Relaxed structures from a DFT study of Mg on C's site next to a vacancy of C in C (Fd-3m)

They can include metastable forms and reference structures, such as a clean host or a free molecule. Learned potentials proposed many of the starting structures, and made any amorphous part.

A periodic cell (C214Mg, charge -3, net moment 1 μB), relaxed in HSE06:
215
Lattice="0 0 10.6793 0 -10.6793 0 10.6793 0 0" pbc="T T T"
C 0.445 -10.238 0.438
C 4.006 -10.239 0.444
C 7.571 -10.243 0.444
C 2.214 -8.476 0.418
C 5.807 -8.48 0.449
C 9.343 -8.455 0.439
C 4.067 -6.781 0.382
C 0.436 -6.688 0.426
C 7.563 -6.677 0.445
C 9.343 -4.896 0.447
C 2.121 -4.815 0.385
C 7.558 -3.119 0.447
C 2.223 -1.336 0.445
C 5.783 -1.342 0.447
C 9.337 -1.331 0.444
C 5.765 -4.909 0.457
C 0.422 -3.093 0.451
C 3.993 -3.128 0.457
C 1.276 -7.645 1.231
C 6.691 -9.361 1.331
C 10.229 -9.351 1.334
C 3.118 -9.347 1.331
C 4.912 -7.593 1.311
C 8.457 -7.563 1.333
C 6.667 -5.789 1.338
C 10.24 -5.781 1.338
C 1.309 -3.984 1.324
C 8.449 -4.003 1.337
C 3.111 -2.228 1.339
C 6.676 -2.223 1.34
C 10.219 -2.21 1.333
C 4.897 -0.451 1.335
C 1.335 -0.444 1.333
C 8.454 -0.447 1.334
C 4.881 -4.014 1.362
Mg 2.67 -6.23 1.78
C 2.229 -10.231 2.221
C 5.8 -10.249 2.226
C 9.343 -10.236 2.219
C 4.031 -8.475 2.235
C 7.57 -8.456 2.223
C 0.459 -8.446 2.197
C 5.779 -6.678 2.222
C 9.352 -6.671 2.222
C 0.428 -4.866 2.248
C 7.562 -4.896 2.226
C 2.222 -3.112 2.228
C 5.79 -3.108 2.226
C 9.328 -3.099 2.228
C 0.443 -1.329 2.224
C 4.005 -1.336 2.227
C 7.565 -1.333 2.226
C 4.064 -4.815 2.328
C 4.918 -9.366 3.108
C 1.347 -9.331 3.103
C 8.461 -9.34 3.112
C 6.676 -7.563 3.112
C 10.254 -7.55 3.102
C 4.903 -5.772 3.133
C 8.456 -5.782 3.114
C 3.126 -3.983 3.141
C 6.676 -4.004 3.12
C 10.212 -3.979 3.11
C 1.334 -2.22 3.116
C 4.895 -2.221 3.121
C 8.448 -2.216 3.115
C 3.117 -0.444 3.114
C 6.682 -0.449 3.115
C 10.236 -0.438 3.113
C 3.218 -7.645 3.175
C 1.273 -5.678 3.178
C 0.453 -10.223 3.997
C 4.012 -10.238 4.005
C 7.57 -10.232 4.003
C 5.793 -8.457 4.005
C 2.252 -8.446 3.991
C 9.358 -8.445 3.995
C 4.023 -6.687 4.013
C 7.569 -6.673 4.005
C 0.459 -6.64 3.991
C 2.202 -4.866 4.022
C 5.801 -4.9 4.023
C 9.341 -4.887 4.006
C 0.441 -3.103 4.008
C 3.999 -3.093 4.028
C 7.564 -3.112 4.008
C 2.225 -1.329 4.007
C 5.788 -1.334 4.007
C 9.345 -1.328 4.004
C 3.116 -9.351 4.9
C 6.681 -9.344 4.894
C 10.242 -9.336 4.887
C 1.347 -7.55 4.875
C 4.914 -7.559 4.911
C 8.461 -7.561 4.891
C 3.112 -5.781 4.889
C 6.686 -5.783 4.907
C 10.228 -5.784 4.901
C 1.339 -3.979 4.917
C 4.895 -4.002 4.903
C 8.453 -4.002 4.898
C 3.116 -2.21 4.91
C 6.674 -2.225 4.898
C 10.233 -2.217 4.895
C 1.337 -0.438 4.892
C 4.898 -0.446 4.897
C 8.457 -0.441 4.894
C 2.23 -10.236 5.786
C 5.788 -10.234 5.784
C 9.349 -10.229 5.78
C 4.01 -8.455 5.786
C 7.57 -8.453 5.782
C 0.454 -8.445 5.771
C 2.228 -6.671 5.777
C 5.797 -6.676 5.796
C 9.342 -6.668 5.786
C 0.444 -4.887 5.788
C 4.002 -4.896 5.786
C 7.568 -4.894 5.792
C 2.221 -3.098 5.801
C 5.784 -3.116 5.791
C 9.344 -3.111 5.785
C 0.445 -1.328 5.784
C 4.005 -1.331 5.792
C 7.565 -1.334 5.785
C 1.337 -9.341 6.667
C 4.898 -9.347 6.674
C 8.458 -9.343 6.671
C 3.116 -7.563 6.672
C 6.682 -7.565 6.677
C 10.238 -7.561 6.668
C 1.335 -5.782 6.673
C 4.895 -5.786 6.679
C 8.453 -5.784 6.676
C 3.113 -4.003 6.68
C 6.672 -4.006 6.68
C 10.231 -4.002 6.676
C 1.334 -2.216 6.681
C 4.894 -2.227 6.68
C 8.453 -2.224 6.676
C 3.116 -0.447 6.675
C 6.675 -0.446 6.675
C 10.235 -0.441 6.672
C 0.446 -10.232 7.558
C 4.006 -10.243 7.558
C 7.566 -10.235 7.563
C 2.227 -8.456 7.559
C 5.788 -8.457 7.563
C 9.347 -8.453 7.558
C 0.445 -6.673 7.56
C 4.004 -6.677 7.566
C 7.566 -6.675 7.562
C 2.223 -4.896 7.567
C 5.781 -4.898 7.571
C 9.337 -4.894 7.561
C 0.442 -3.112 7.565
C 4.002 -3.119 7.571
C 7.561 -3.116 7.568
C 2.224 -1.333 7.563
C 5.784 -1.339 7.567
C 9.344 -1.334 7.564
C 3.119 -9.361 8.438
C 10.235 -9.344 8.448
C 8.451 -7.565 8.447
C 10.222 -5.783 8.442
C 1.335 -0.449 8.447
C 6.675 -9.348 8.454
C 1.337 -7.564 8.453
C 4.896 -7.572 8.45
C 3.112 -5.789 8.462
C 6.677 -5.791 8.452
C 1.329 -4.004 8.453
C 4.886 -4.014 8.467
C 8.449 -4.006 8.457
C 3.11 -2.223 8.453
C 6.67 -2.23 8.459
C 10.231 -2.225 8.455
C 4.895 -0.451 8.455
C 8.454 -0.446 8.454
C 2.223 -10.249 9.328
C 5.786 -10.242 9.343
C 9.345 -10.234 9.341
C 0.444 -8.457 9.336
C 4 -8.48 9.321
C 7.566 -8.457 9.341
C 2.228 -6.678 9.35
C 5.791 -6.676 9.338
C 9.333 -6.677 9.332
C 0.426 -4.9 9.328
C 7.558 -4.898 9.348
C 2.224 -3.108 9.339
C 9.338 -3.116 9.345
C 0.442 -1.334 9.341
C 4.003 -1.342 9.346
C 7.562 -1.339 9.345
C 3.993 -4.909 9.364
C 5.777 -3.123 9.352
C 1.341 -9.366 10.211
C 4.899 -9.356 10.23
C 8.455 -9.347 10.231
C 3.138 -7.593 10.216
C 6.678 -7.572 10.233
C 10.218 -7.559 10.215
C 1.316 -5.772 10.225
C 4.881 -5.819 10.248
C 8.45 -5.786 10.234
C 3.088 -4.014 10.248
C 6.661 -4.014 10.243
C 10.226 -4.003 10.234
C 1.328 -2.221 10.234
C 4.887 -2.236 10.242
C 8.449 -2.227 10.235
C 3.114 -0.451 10.232
C 6.674 -0.451 10.234
C 10.231 -0.446 10.231

A periodic cell (C214Mg, charge -2, net moment 2 μB), relaxed in HSE06:
215
Lattice="0 0 10.6793 0 -10.6793 0 10.6793 0 0" pbc="T T T"
C 4.002 -10.255 0.425
C 0.442 -10.237 0.436
C 7.565 -10.237 0.442
C 2.223 -8.456 0.445
C 5.792 -8.456 0.438
C 9.332 -8.456 0.431
C 0.424 -6.678 0.425
C 7.559 -6.676 0.447
C 2.223 -4.888 0.438
C 9.338 -4.894 0.444
C 0.442 -3.114 0.442
C 4.003 -3.121 0.447
C 7.562 -3.118 0.445
C 2.223 -1.348 0.431
C 5.785 -1.341 0.444
C 9.344 -1.335 0.442
C 3.994 -6.685 0.459
C 5.778 -4.901 0.451
C 3.126 -9.368 1.318
C 6.678 -9.35 1.334
C 10.215 -9.341 1.314
C 1.311 -7.554 1.318
C 4.886 -7.589 1.343
C 8.45 -7.565 1.333
C 3.091 -5.793 1.343
C 6.664 -5.792 1.342
C 10.226 -5.782 1.332
C 1.329 -4.001 1.334
C 4.887 -4.015 1.342
C 8.449 -4.006 1.335
C 3.114 -2.23 1.333
C 6.673 -2.23 1.335
C 10.231 -2.226 1.332
C 1.338 -0.465 1.314
C 4.897 -0.454 1.332
C 8.454 -0.448 1.332
C 2.214 -10.251 2.201
C 5.804 -10.255 2.228
C 9.341 -10.235 2.219
C 4.076 -8.556 2.154
C 0.428 -8.465 2.201
C 7.563 -8.456 2.225
C 5.771 -6.685 2.236
C 9.341 -6.675 2.225
C 2.123 -6.604 2.154
C 0.424 -4.875 2.228
C 3.994 -4.909 2.236
C 7.559 -4.897 2.227
C 2.223 -3.116 2.225
C 5.782 -3.121 2.227
C 9.337 -3.111 2.224
C 0.444 -1.338 2.219
C 4.005 -1.338 2.225
C 7.569 -1.342 2.224
C 1.264 -9.415 3.013
C 4.911 -9.368 3.104
C 8.456 -9.344 3.113
C 6.67 -7.568 3.118
C 10.235 -7.562 3.113
C 1.311 -5.768 3.104
C 4.886 -5.793 3.139
C 8.45 -5.783 3.115
C 3.112 -4.009 3.118
C 6.676 -4.003 3.119
C 10.221 -3.992 3.113
C 1.335 -2.224 3.113
C 4.896 -2.23 3.115
C 8.453 -2.226 3.114
C 6.688 -0.458 3.113
C 10.228 -0.452 3.113
C 3.117 -0.445 3.113
Mg 2.67 -8.009 3.56
C 4.028 -10.251 4.015
C 0.453 -10.226 3.98
C 7.569 -10.236 4.004
C 5.784 -8.456 4.007
C 9.349 -8.451 4.001
C 0.428 -6.651 4.015
C 7.563 -6.675 4.006
C 2.223 -4.895 4.007
C 5.792 -4.888 4.006
C 9.332 -4.881 4.006
C 0.443 -3.11 4.004
C 4.005 -3.116 4.006
C 7.566 -3.113 4.005
C 2.228 -1.33 4.001
C 5.798 -1.348 4.006
C 9.343 -1.337 4
C 4.076 -6.604 4.106
C 6.678 -9.344 4.894
C 10.249 -9.333 4.884
C 4.911 -7.554 4.918
C 8.456 -7.563 4.894
C 3.126 -5.768 4.918
C 6.678 -5.783 4.9
C 10.215 -5.763 4.891
C 1.335 -4.002 4.894
C 4.896 -4.001 4.9
C 8.451 -3.998 4.895
C 3.117 -2.224 4.894
C 6.682 -2.229 4.895
C 10.237 -2.219 4.893
C 4.916 -0.465 4.891
C 1.346 -0.431 4.884
C 8.46 -0.442 4.893
C 3.216 -9.415 4.965
C 1.264 -7.463 4.965
C 2.249 -10.226 5.776
C 5.793 -10.237 5.787
C 9.355 -10.227 5.777
C 4.028 -8.465 5.801
C 7.569 -8.454 5.786
C 0.453 -8.43 5.776
C 2.214 -6.651 5.801
C 5.804 -6.678 5.806
C 9.341 -6.669 5.786
C 0.442 -4.886 5.787
C 4.002 -4.875 5.806
C 7.565 -4.892 5.787
C 2.226 -3.11 5.786
C 5.788 -3.114 5.787
C 9.346 -3.109 5.784
C 0.452 -1.324 5.777
C 4.011 -1.338 5.786
C 7.57 -1.333 5.784
C 1.346 -9.333 6.66
C 4.916 -9.341 6.694
C 8.46 -9.342 6.672
C 3.117 -7.562 6.674
C 6.688 -7.563 6.688
C 10.228 -7.563 6.681
C 1.338 -5.763 6.694
C 4.897 -5.782 6.683
C 8.454 -5.782 6.677
C 3.117 -3.992 6.688
C 6.675 -4.005 6.677
C 10.234 -3.998 6.675
C 1.337 -2.219 6.672
C 4.898 -2.226 6.677
C 8.458 -2.222 6.674
C 3.117 -0.452 6.681
C 6.681 -0.445 6.675
C 10.241 -0.438 6.668
C 0.452 -10.227 7.554
C 4.011 -10.235 7.568
C 7.57 -10.234 7.563
C 2.228 -8.451 7.56
C 5.798 -8.456 7.577
C 9.343 -8.45 7.566
C 0.444 -6.669 7.568
C 4.005 -6.675 7.567
C 7.569 -6.674 7.571
C 2.223 -4.881 7.577
C 5.785 -4.894 7.571
C 9.344 -4.892 7.564
C 0.445 -3.109 7.563
C 4.006 -3.111 7.571
C 7.566 -3.114 7.565
C 2.229 -1.337 7.566
C 5.788 -1.335 7.564
C 9.348 -1.331 7.56
C 10.237 -9.342 8.448
C 1.337 -0.442 8.448
C 3.117 -9.344 8.453
C 6.682 -9.345 8.458
C 1.335 -7.563 8.453
C 4.896 -7.565 8.459
C 8.453 -7.564 8.456
C 3.114 -5.783 8.459
C 6.673 -5.785 8.46
C 10.231 -5.782 8.455
C 1.334 -3.998 8.458
C 4.894 -4.006 8.46
C 8.453 -4.004 8.455
C 3.116 -2.226 8.456
C 6.675 -2.226 8.455
C 10.235 -2.222 8.451
C 4.898 -0.448 8.455
C 8.458 -0.444 8.451
C 2.226 -10.236 9.339
C 5.788 -10.237 9.343
C 9.346 -10.234 9.339
C 0.443 -8.454 9.339
C 4.005 -8.456 9.345
C 7.566 -8.455 9.343
C 2.223 -6.675 9.345
C 5.782 -6.676 9.35
C 9.337 -6.674 9.34
C 0.442 -4.892 9.343
C 4.003 -4.897 9.35
C 7.562 -4.895 9.347
C 2.224 -3.113 9.343
C 5.784 -3.118 9.347
C 9.344 -3.114 9.343
C 0.445 -1.333 9.339
C 4.006 -1.342 9.34
C 7.566 -1.336 9.343
C 4.896 -9.35 10.231
C 1.335 -9.344 10.231
C 8.451 -9.345 10.227
C 3.112 -7.568 10.239
C 6.676 -7.569 10.232
C 10.221 -7.563 10.221
C 1.329 -5.783 10.231
C 4.887 -5.792 10.245
C 8.449 -5.785 10.236
C 3.11 -4.003 10.232
C 6.671 -4.009 10.238
C 10.231 -4.005 10.234
C 1.334 -2.229 10.227
C 4.894 -2.23 10.236
C 8.453 -2.226 10.233
C 3.117 -0.458 10.221
C 6.675 -0.448 10.234
C 10.234 -0.445 10.228

A periodic cell (C214Mg, charge -1, net moment 3 μB), relaxed in HSE06:
215
Lattice="0 0 10.6793 0 -10.6793 0 10.6793 0 0" pbc="T T T"
C 4.005 -10.251 0.433
C 0.444 -10.235 0.44
C 7.567 -10.237 0.441
C 5.794 -8.456 0.437
C 9.336 -8.454 0.436
C 0.429 -6.674 0.433
C 7.561 -6.676 0.444
C 2.224 -4.885 0.437
C 5.78 -4.899 0.448
C 9.339 -4.893 0.443
C 0.442 -3.112 0.441
C 4.004 -3.118 0.444
C 7.563 -3.117 0.444
C 2.225 -1.343 0.436
C 5.786 -1.34 0.443
C 9.345 -1.334 0.442
C 2.227 -8.452 0.451
C 3.996 -6.683 0.459
C 3.128 -9.356 1.331
C 6.681 -9.351 1.332
C 10.219 -9.344 1.32
C 1.323 -7.551 1.331
C 4.895 -7.583 1.342
C 8.451 -7.564 1.332
C 3.096 -5.785 1.342
C 6.669 -5.789 1.338
C 10.226 -5.779 1.333
C 1.329 -3.998 1.333
C 4.89 -4.01 1.338
C 8.45 -4.005 1.334
C 3.115 -2.228 1.332
C 6.675 -2.229 1.334
C 10.231 -2.225 1.332
C 1.336 -0.46 1.32
C 4.9 -0.453 1.333
C 8.455 -0.448 1.332
C 5.81 -10.258 2.226
C 2.222 -10.25 2.216
C 9.341 -10.236 2.221
C 0.429 -8.457 2.216
C 4.094 -8.546 2.168
C 7.565 -8.456 2.223
C 5.78 -6.682 2.229
C 9.339 -6.673 2.224
C 2.133 -6.586 2.168
C 0.422 -4.87 2.226
C 3.997 -4.899 2.229
C 7.561 -4.895 2.224
C 2.223 -3.114 2.223
C 5.784 -3.118 2.224
C 9.337 -3.109 2.224
C 0.443 -1.339 2.221
C 4.007 -1.34 2.224
C 7.57 -1.342 2.224
C 1.238 -9.441 3.025
C 4.922 -9.375 3.106
C 8.455 -9.344 3.114
C 6.675 -7.567 3.115
C 10.227 -7.558 3.116
C 1.305 -5.757 3.106
C 4.897 -5.782 3.121
C 8.449 -5.781 3.115
C 3.112 -4.005 3.115
C 6.678 -4.001 3.116
C 10.219 -3.99 3.113
C 1.335 -2.224 3.114
C 4.898 -2.23 3.115
C 8.453 -2.226 3.114
C 3.121 -0.452 3.116
C 6.69 -0.46 3.113
C 10.223 -0.456 3.114
Mg 2.67 -8.01 3.56
C 4.035 -10.262 4.013
C 0.442 -10.237 3.998
C 7.57 -10.238 4.004
C 5.792 -8.46 4.003
C 9.344 -8.452 4.004
C 7.564 -6.674 4.005
C 0.417 -6.644 4.013
C 2.219 -4.888 4.003
C 5.796 -4.883 4.005
C 9.329 -4.88 4.006
C 0.442 -3.11 4.004
C 4.005 -3.115 4.005
C 7.566 -3.113 4.005
C 2.228 -1.335 4.004
C 5.8 -1.35 4.006
C 9.341 -1.339 4.003
C 4.102 -6.578 4.094
C 6.68 -9.346 4.895
C 10.239 -9.337 4.89
C 4.91 -7.562 4.903
C 8.454 -7.563 4.896
C 3.117 -5.769 4.903
C 6.678 -5.783 4.898
C 10.209 -5.761 4.893
C 1.333 -4 4.895
C 4.897 -4.001 4.898
C 8.449 -3.998 4.895
C 3.117 -2.226 4.896
C 6.682 -2.23 4.895
C 10.235 -2.221 4.895
C 4.918 -0.47 4.893
C 1.342 -0.441 4.89
C 8.458 -0.444 4.895
C 3.207 -9.433 4.951
C 1.246 -7.473 4.951
C 2.244 -10.234 5.777
C 5.793 -10.24 5.786
C 9.35 -10.23 5.781
C 4.016 -8.468 5.788
C 7.568 -8.455 5.787
C 0.445 -8.436 5.777
C 2.211 -6.663 5.788
C 5.8 -6.675 5.799
C 9.338 -6.668 5.787
C 0.44 -4.886 5.786
C 4.004 -4.879 5.799
C 7.565 -4.892 5.787
C 2.225 -3.111 5.787
C 5.788 -3.115 5.787
C 9.344 -3.111 5.785
C 0.449 -1.329 5.781
C 4.011 -1.341 5.787
C 7.569 -1.335 5.785
C 1.344 -9.336 6.66
C 4.911 -9.345 6.686
C 8.458 -9.343 6.675
C 3.112 -7.567 6.668
C 6.683 -7.565 6.683
C 10.225 -7.563 6.682
C 1.335 -5.768 6.686
C 4.895 -5.784 6.679
C 8.452 -5.782 6.678
C 3.115 -3.996 6.683
C 6.674 -4.005 6.677
C 10.233 -3.999 6.676
C 1.336 -2.221 6.675
C 4.897 -2.228 6.678
C 8.457 -2.223 6.675
C 3.116 -0.455 6.682
C 6.68 -0.446 6.676
C 10.239 -0.44 6.671
C 0.451 -10.228 7.556
C 4.009 -10.236 7.566
C 7.568 -10.235 7.564
C 2.226 -8.453 7.558
C 5.793 -8.457 7.572
C 9.342 -8.451 7.567
C 0.443 -6.671 7.566
C 4.003 -6.677 7.563
C 7.566 -6.674 7.57
C 2.223 -4.886 7.572
C 5.784 -4.895 7.569
C 9.344 -4.892 7.565
C 0.445 -3.111 7.564
C 4.006 -3.113 7.57
C 7.565 -3.114 7.565
C 2.228 -1.338 7.567
C 5.787 -1.336 7.565
C 9.347 -1.332 7.562
C 3.116 -9.344 8.453
C 6.68 -9.346 8.457
C 10.237 -9.342 8.451
C 1.335 -7.563 8.453
C 4.894 -7.566 8.456
C 8.453 -7.564 8.456
C 3.113 -5.785 8.456
C 6.672 -5.785 8.458
C 10.232 -5.782 8.455
C 1.334 -4 8.457
C 4.894 -4.007 8.458
C 8.453 -4.004 8.455
C 3.115 -2.226 8.456
C 6.675 -2.226 8.455
C 10.235 -2.222 8.453
C 1.337 -0.442 8.451
C 4.897 -0.447 8.455
C 8.457 -0.445 8.453
C 2.227 -10.234 9.342
C 5.787 -10.237 9.344
C 9.347 -10.234 9.34
C 0.445 -8.453 9.342
C 4.004 -8.456 9.346
C 7.566 -8.455 9.343
C 2.224 -6.675 9.346
C 5.782 -6.677 9.348
C 9.34 -6.673 9.341
C 0.443 -4.892 9.344
C 4.003 -4.898 9.348
C 7.562 -4.895 9.346
C 2.224 -3.113 9.343
C 5.784 -3.117 9.346
C 9.344 -3.114 9.343
C 0.446 -1.333 9.34
C 4.006 -1.34 9.341
C 7.566 -1.336 9.343
C 1.337 -9.342 10.235
C 4.896 -9.348 10.232
C 8.453 -9.345 10.229
C 3.114 -7.566 10.24
C 6.677 -7.568 10.231
C 10.226 -7.562 10.226
C 1.331 -5.783 10.233
C 4.889 -5.791 10.243
C 8.451 -5.784 10.234
C 3.111 -4.002 10.231
C 6.672 -4.008 10.236
C 10.232 -4.004 10.233
C 1.334 -2.226 10.229
C 4.895 -2.229 10.234
C 8.454 -2.225 10.233
C 3.117 -0.453 10.226
C 6.676 -0.447 10.233
C 10.235 -0.444 10.23

A periodic cell (C214Mg), relaxed in HSE06:
215
Lattice="0 0 10.6793 0 -10.6793 0 10.6793 0 0" pbc="T T T"
C 0.445 -10.234 0.446
C 4 -10.235 0.445
C 2.224 -8.454 0.444
C 5.694 -8.364 0.36
C 9.359 -8.443 0.44
C 0.453 -6.666 0.445
C 3.993 -6.663 0.444
C 7.565 -6.67 0.445
C 2.223 -4.893 0.444
C 5.784 -4.895 0.444
C 9.346 -4.892 0.445
C 0.449 -3.119 0.446
C 3.996 -3.124 0.445
C 7.564 -3.115 0.446
C 2.222 -1.337 0.445
C 5.773 -1.35 0.44
C 9.348 -1.339 0.453
Mg 7.119 -9.79 0.89
C 3.115 -9.345 1.334
C 10.239 -9.345 1.335
C 1.338 -7.563 1.335
C 4.891 -7.562 1.327
C 8.466 -7.55 1.339
C 3.111 -5.781 1.334
C 6.675 -5.785 1.334
C 10.243 -5.776 1.335
C 1.337 -4.007 1.336
C 4.893 -4.008 1.335
C 8.455 -4.006 1.336
C 3.106 -2.234 1.335
C 6.674 -2.23 1.335
C 10.246 -2.237 1.336
C 4.88 -0.457 1.34
C 1.335 -0.446 1.336
C 8.545 -0.536 1.42
C 2.224 -10.236 2.226
C 9.359 -10.239 2.237
C 0.448 -8.454 2.226
C 4.007 -8.459 2.221
C 2.227 -6.675 2.225
C 5.789 -6.677 2.221
C 9.361 -6.659 2.227
C 0.45 -4.893 2.226
C 4.005 -4.897 2.225
C 7.566 -4.895 2.226
C 2.222 -3.12 2.226
C 5.784 -3.118 2.226
C 9.347 -3.12 2.228
C 3.989 -1.351 2.227
C 0.449 -1.338 2.228
C 7.569 -1.35 2.237
C 5.694 -10.32 2.315
C 7.65 -8.364 2.315
C 4.891 -9.353 3.118
C 1.338 -9.345 3.117
C 8.466 -9.34 3.129
C 3.118 -7.567 3.113
C 6.682 -7.562 3.118
C 10.24 -7.563 3.117
C 1.338 -5.785 3.115
C 4.897 -5.789 3.113
C 8.458 -5.781 3.117
C 3.115 -4.008 3.115
C 6.675 -4.008 3.117
C 10.237 -4.007 3.117
C 1.336 -2.228 3.117
C 4.892 -2.231 3.117
C 8.456 -2.241 3.131
C 6.67 -0.457 3.129
C 3.11 -0.449 3.117
C 10.25 -0.447 3.131
C 0.454 -10.235 4.014
C 3.993 -10.236 4.017
C 7.565 -10.235 4.01
C 2.227 -8.455 4.005
C 5.789 -8.459 4.002
C 9.361 -8.453 4.021
C 0.449 -6.674 4.006
C 4.007 -6.677 4.002
C 7.566 -6.663 4.017
C 2.226 -4.896 4.005
C 5.785 -4.897 4.005
C 9.347 -4.894 4.008
C 0.446 -3.116 4.007
C 4.003 -3.119 4.006
C 7.565 -3.124 4.014
C 5.783 -1.351 4.021
C 2.223 -1.338 4.008
C 9.347 -1.338 4.011
C 3.111 -9.346 4.899
C 6.675 -9.345 4.895
C 10.243 -9.344 4.903
C 1.338 -7.564 4.895
C 4.897 -7.567 4.891
C 8.458 -7.562 4.899
C 3.116 -5.787 4.893
C 6.676 -5.781 4.899
C 10.236 -5.784 4.895
C 1.336 -4.006 4.896
C 4.894 -4.008 4.895
C 8.456 -4.008 4.9
C 3.114 -2.227 4.895
C 6.674 -2.234 4.903
C 10.236 -2.227 4.899
C 1.337 -0.447 4.9
C 4.892 -0.449 4.899
C 8.455 -0.446 4.898
C 2.223 -10.235 5.786
C 5.784 -10.236 5.785
C 9.346 -10.235 5.787
C 0.45 -8.454 5.787
C 4.005 -8.455 5.783
C 7.566 -8.454 5.785
C 2.226 -6.675 5.783
C 5.785 -6.675 5.783
C 9.347 -6.672 5.786
C 0.446 -4.894 5.785
C 4.004 -4.896 5.783
C 7.565 -4.893 5.786
C 2.224 -3.116 5.785
C 5.783 -3.12 5.787
C 9.345 -3.115 5.788
C 0.445 -1.336 5.788
C 4.002 -1.338 5.786
C 7.564 -1.337 5.787
C 1.337 -9.344 6.673
C 4.893 -9.345 6.672
C 8.455 -9.344 6.674
C 3.115 -7.564 6.672
C 6.675 -7.563 6.672
C 10.237 -7.562 6.673
C 1.336 -5.784 6.674
C 4.894 -5.785 6.672
C 8.456 -5.78 6.672
C 3.114 -4.006 6.674
C 6.674 -4.007 6.673
C 10.235 -4.004 6.676
C 1.334 -2.226 6.676
C 4.892 -2.228 6.673
C 8.454 -2.225 6.677
C 3.11 -0.447 6.672
C 6.674 -0.446 6.674
C 10.234 -0.445 6.677
C 0.449 -10.233 7.56
C 3.996 -10.235 7.556
C 7.564 -10.234 7.564
C 2.222 -8.454 7.56
C 5.784 -8.454 7.562
C 9.347 -8.452 7.56
C 0.446 -6.673 7.564
C 4.003 -6.674 7.56
C 7.565 -6.666 7.556
C 2.224 -4.894 7.564
C 5.783 -4.893 7.56
C 9.345 -4.892 7.565
C 0.443 -3.114 7.566
C 4.003 -3.116 7.564
C 7.563 -3.119 7.56
C 2.222 -1.336 7.565
C 5.781 -1.338 7.56
C 9.342 -1.333 7.568
C 3.106 -9.344 8.446
C 6.674 -9.345 8.45
C 10.246 -9.343 8.443
C 4.892 -7.563 8.448
C 8.456 -7.549 8.438
C 6.674 -5.776 8.446
C 6.673 -2.237 8.443
C 4.878 -0.447 8.438
C 1.336 -7.562 8.452
C 3.114 -5.784 8.452
C 10.236 -5.781 8.453
C 1.334 -4.004 8.454
C 4.892 -4.007 8.452
C 8.454 -4.003 8.455
C 3.11 -2.227 8.453
C 10.232 -2.223 8.457
C 1.333 -0.445 8.455
C 8.45 -0.441 8.457
C 2.222 -10.235 9.343
C 5.773 -10.239 9.33
C 9.348 -10.227 9.341
C 0.449 -8.452 9.342
C 3.989 -8.453 9.328
C 7.569 -8.443 9.33
C 2.223 -6.672 9.342
C 5.783 -6.659 9.328
C 9.347 -6.669 9.342
C 0.445 -4.892 9.344
C 4.002 -4.894 9.342
C 7.564 -4.892 9.343
C 2.222 -3.115 9.344
C 5.781 -3.12 9.342
C 9.342 -3.112 9.347
C 0.441 -1.333 9.347
C 3.999 -1.338 9.342
C 7.557 -1.339 9.341
C 8.545 -9.259 10.144
C 6.589 -0.536 10.144
C 1.335 -9.344 10.234
C 4.88 -9.34 10.222
C 3.11 -7.562 10.231
C 6.67 -7.55 10.222
C 10.25 -7.549 10.232
C 1.337 -5.78 10.233
C 4.892 -5.781 10.231
C 8.455 -5.782 10.234
C 3.11 -4.008 10.233
C 6.674 -4.006 10.234
C 10.234 -4.003 10.235
C 1.333 -2.225 10.235
C 4.878 -2.241 10.232
C 8.45 -2.223 10.239
C 3.112 -0.446 10.234
C 10.232 -0.441 10.239
